La2GaN3 (space group C2/c), Cr on Ga's site by r²SCAN with HSE06 band edges (remark: further charges may be stable) → triple donor level (3+/2+) above E_v 1.42 eV, triple donor level (3+/2+) below E_c 1.21 eV, double donor level (2+/+) above E_v 1.55 eV, double donor level (2+/+) below E_c 1.07 eV, donor level (+/0) above E_v 2.23 eV, donor level (+/0) below E_c 0.39 eV